Simulation summary

Compound, Case, Method, Remark, Mean reaction energy (from zero up to this coverage) [eV]
"initially bare Si(100), with buckled dimers (p(2×2)), after adsorbing 3.4 S per nm²", "reaction S(g) → S(surface), 1.18 nm² cell", rev-vdW-DF2//r2SCAN+rVV10, "r2SCAN+rVV10 missed its lab check on metals; a rebuilt layer, which a real surface needn't reach", -4.81
"initially bare Ge(100), with buckled dimers (p(2×2)), after adsorbing 6.3 S per nm²", "reaction H2S(g) → S(surface) + H2(g), 1.28 nm² cell", RPBE//r2SCAN+rVV10, "r2SCAN+rVV10 missed its lab check on metals; a rebuilt layer, which a real surface needn't reach", -0.60